DFT results

According to r2SCAN, the (11-20) surface of CaAl3 [#166] has a work function Φ of 4.00 eV. At the r2SCAN level, the (10-2) surface of Zr2Al5Si [#11] shows a work function Φ of 4.15 eV. According to r2SCAN, the (110) surface of Nb3Ge [#86] has a work function Φ of 3.69 eV. As measured, NbSi2 (P6222) has a work function of 4.2 eV. At the PBEsol level, the (10-10) surface of C40 NbSi2 [#180] shows a work function Φ of 3.98 eV. At the r2SCAN level, the (100) surface of Ge3AsP3 [Pnma] shows a work function Φ of 5.10 eV. At the r2SCAN level, the (110) surface of InRhTeO6 [P42nm] shows a work function Φ of 6.58 eV. According to r2SCAN, the (101) surface of CaRhIr [#74] has a work function Φ of 2.72 eV. According to PBEsol, the (0001) surface of Nb4As3Se [#187] has a work function Φ of 4.97 eV. According to r2SCAN, the (310) surface of Mg4Ti5N9 [C2/m] has a work function Φ of 3.11 eV. At the PBEsol level, the (221) surface of AgIn3 [#221] shows a work function Φ of 4.07 eV. At the r2SCAN level, the (100) surface of PtBe2Al [Fm-3m] shows a work function Φ of 4.17 eV. According to r2SCAN, the (112) surface of TiAl3-type TaPd3 has a work function Φ of 4.89 eV. At the PBEsol level, the (110) surface of VNiBe2 [#225] shows a work function Φ of 4.65 eV. At the r2SCAN level, the (112) surface of Mo2TcSi [#131] shows a work function Φ of 4.27 eV. At the r2SCAN level, the (11-20) surface of Li4Ga2Al [R-3m] shows a work function Φ of 3.76 eV. At the r2SCAN level, the (110) surface of MoB [#141] shows a work function Φ of 4.73 eV. According to r2SCAN+rVV10, the (001) surface of YBeSi2 [Cmcm] has a work function Φ of 3.95 eV. As measured, HfSi2 (Cmcm) has a work function of 4.51 eV (298 K). At the r2SCAN level, the (311) surface of HfSi2 [Fddd] shows a work function Φ of 4.06 eV. At the r2SCAN level, the (100) surface of V2W [#227] shows a work function Φ of 3.94 eV. At the LDA level, the (101) surface of YGe3 [Cmcm] shows a work function Φ of 4.03 eV. According to r2SCAN, the (10-11) surface of MgV2B6 [R-3m] has a work function Φ of 4.15 eV. According to r2SCAN, the (251) surface of Nb6Si5 [#72] has a work function Φ of 4.18 eV. According to r2SCAN, the (20-3) surface of Hf5Zr2N2 [C2/m] has a work function Φ of 3.60 eV. According to r2SCAN, the (311) surface of AuCd2Zn [Fm-3m] has a work function Φ of 4.06 eV.